Simulation summary

amorphous Si₃N₄ surface with 4.3 NH₂ and 4.3 NH groups per nm², intact adsorbed HfI4, surface coverage 0.86 nm⁻² by r²SCAN on r²SCAN+rVV10 geometries (remark: one small patch, and a learned potential made the glass; the surface is metastable, as it has a lower form; at best metastable, as a reacted form is lower) -> adsorption-induced vacuum level shift ΔE_vac (relative to the surface without adsorbate) 1.90 eV
non-crystalline TiO₂ with 4.1 surface OH groups per square nanometer, reaction O-H* + Ti(NMe2)4 → O-Ti(NMe2)3* + HNMe2 (Ti(NMe2)4 = tetrakis(dimethylamido)titanium) at a full inhibitor layer of aniline (bound by aniline + OH* → C6H6N* + H2O; 2.7 per nm²), surface cell area 1.46 nm² by r²SCAN+rVV10 (remark: not checked against measurements; one patch of a glass that a learned potential made; the top may be a constrained point on the way into the layer) -> E_TS relative to the separated reactants -0.75 eV, activation barrier from the adsorbed state 0.38 eV
AlH₂(acac) on Al/Rh-terminated RhAl(110), acac: acetylacetonate by rev-vdW-DF2 (remark: this method missed its lab check) -> adsorption energy E_ads (negative = bound) -3.20 eV, formation energy taking Al(s), CH₄(g), H₂O(g) and H₂(g) as the reference states 1.03 eV
hydroxylated wurtzite ZnO(101̄0) surface with 3.0 terminal OH, 3.0 bridging OH and 3.0 adsorbed H₂O per nm², band of the rock of OH2 bonded to Zn (mixed with the wag of OH2 bonded to Zn; bend of OH bonded to three Zn; 4 modes per cell), 1.3 nm² surface cell by GGA-PBEsol (remark: not checked against measurements) -> out-of-plane IR intensity per cell 13 km/mol
pristine Mo(110), ordered monolayer of the thiol C6H6S (R-SH → RS* + ½ H2, R = phenyl), grafting density 4.09 molecules/nm², 2 per simulation cell by rev-vdW-DF2 (remark: not checked against measurements) -> average reaction energy per adsorbate (uncoated surface and gas as reference, negative = favourable) -2.75 eV, grafting energy per unit area from the vapour onto the ungrafted surface (negative = favourable) -11.3 eV/nm², bare-surface work function Φ_0 4.85 eV
MoSi₂, surface step with line direction [11̄1] on the (110) plane, C11b structure, unreconstructed, one layer high, from the vicinal (3 2 -1) surface with terraces 9.8 Å wide, third lowest-energy edge termination in PBEsol at midway chemical potentials, whose least coordinated atom is Mo with 5 neighbours, with 1 fewer Si atom per period than the crystal and its terraces would have by GGA-PBEsol (remark: such dipoles came out smaller than the few measured ones) -> step-edge dipole p_step per unit cell along the step (positive if the work function drops) 0.423 D
gaseous Ru(dmbd)(CO), name: carbonyl(2,3-dimethylbutadiene)ruthenium by r²SCAN-D4//ωB97X-D3(BJ) (remark: not checked against measurements) -> first vertical ionization energy 7.28 eV, AIE 6.78 eV, vertical electron affinity 0.48 eV, electron affinity (adiabatic) 0.84 eV, anion vertical electron detachment energy (VEDE) 1.00 eV
ion-pair production in the gas phase (e + SiFClI → SiFI⁺ + Cl⁻ + e) by ωB97M-V//ωB97X-D3(BJ) (remark: not checked against measurements) -> thermochemical threshold at 0 K 8.62 eV
bare Si(100) p(2×2) surface with tilted dimers, C atom (bonded to 3 H and Si; one of 3 alike) of intact adsorbed SiMe3(NMe2), surface coverage 0.85 nm⁻² by r²SCAN on r²SCAN+rVV10 geometries -> ground-state q_Bader(C) -0.74 e, Bader charge on C in the core-hole state, including the charge of the hole -1.44 e, adsorbate's uptake of Bader electrons in response to core ionisation (overstates the charge transfer) 0.14, max–min spread in initial-state C 1s chemical shifts among like atoms 0.24 eV
gas-phase dissociative electron attachment e⁻ + PH2(OEt) → PH(OEt)⁻ + H by CCSD(T)//ωB97X-D3(BJ) (remark: not checked against measurements) -> thermochemical threshold at 0 K 2.46 eV
gas-phase dissociation InH(OiPr)⁺ → In(OiPr)⁺ + H by ωB97M-V//ωB97X-D3(BJ) (remark: not checked against measurements) -> D(0 K) 2.40 eV
dried amorphous SiO₂ surface exposing strained Si sites (free OH density 1.4 nm⁻²), reaction MoOCl4 → MoOCl2* + Cl* + Cl* (in which further bonds part too, opening one of the surface's Si-O bonds), at a gas pressure of 10 Pa, in a 1.45 nm² simulation cell by transition-state theory on HSE06-D3(BJ)//r²SCAN+rVV10 (remark: r2SCAN+rVV10 missed its lab check on sticking probabilities; a lower path may exist; one patch of a glass that a learned potential made; other bonds change too; the slab has a lower form; with estimated vibrations) -> log10 of net reaction events per site per second at 150 °C, disregarding competing reactions 4.2, log10 of net reaction events per site per second at 250 °C, disregarding competing reactions 4.2, log10 of net reaction events per site per second at 350 °C, disregarding competing reactions 4.1, log10 of net reaction events per site per second at 450 °C, disregarding competing reactions 4.0
gas-phase reaction RuCpH(CO)2 → RuH(CO)2 + Cp by CCSD(T)//PBE0-D3(BJ) (remark: not checked against measurements) -> bond dissociation enthalpy, ΔH_298 478.7 kJ/mol
amorphous HfO2 with 6.7 OH per nm², reaction O-[C3H9Si]* + HfCp2Me2 → O-Hf(C5H5)2Me* + [C3H9Si]Me (HfCp2Me2 = bis(cyclopentadienyl)dimethylhafnium) at a full inhibitor layer of (dimethylamino)trimethylsilane (bound by SiMe3(NMe2) + H* → SiC3H9* + C2H7N; 2.5 per nm²), less one molecule per cell,, 1.19 nm² cell, gas at 10 Pa by transition-state theory on ωB97M-V//r²SCAN+rVV10 (remark: not checked against measurements; a higher saddle may lie on the way; an unconfirmed saddle; one patch of a glass that a learned potential made; with estimated vibrations) -> log10 k_fwd (k_fwd in s⁻¹, adsorbed reactant) at 250 °C -20.5
Ga₀.₇₅Sc₀.₂₅N, layered hexagonal, buckling suppressed by constraint, In dopant on 4.17% of cation sites, zero stress, one Ga₃₄Sc₁₂In₂N₄₈ special quasirandom structure (SQS) by HSE06 on r²SCAN+rVV10 geometries (remark: this method missed its lab check) -> theoretical E_g (counting any defect levels) 2.70 eV
gas-phase ligand-exchange reaction IrF₆ + SiCl₄ → IrClF₅ + SiCl₃F by transition-state theory with Eckart tunneling on ωB97M-V//ωB97X-D3(BJ) (remark: not checked against measurements; strong spin-orbit coupling is left out) -> log₁₀ of the rate coefficient in cm³ molecule⁻¹ s⁻¹ at 100 °C in the high-pressure limit -27.9, log₁₀ of the rate coefficient in cm³ molecule⁻¹ s⁻¹ at 200 °C in the high-pressure limit -24.8, log₁₀ of the rate coefficient in cm³ molecule⁻¹ s⁻¹ at 300 °C in the high-pressure limit -22.7, log₁₀ of the rate coefficient in cm³ molecule⁻¹ s⁻¹ at 400 °C in the high-pressure limit -21.3